- rutile ruthenium dioxide: DFT-r2SCAN interband ε2 (0.5 eV) 17, interband ε2 (0.75 eV) 23, interband ε2 (1 eV) 19, interband ε2 (1.25 eV) 18, interband ε2 (1.5 eV) 17, interband ε2 (2 eV) 9.6
- La3Ni4Ga2 intermetallic (No. 12): DFT-r2SCAN bulk modulus 85 GPa